First-principles data

r2SCAN predicts that BaLu2O4 in Cmcm, no. 63 has a formation energy of -3.53 eV/atom.
r2SCAN+U predicts that K4NaCaNi6O12 in P1, no. 1 has a formation energy of -1.40 eV/atom.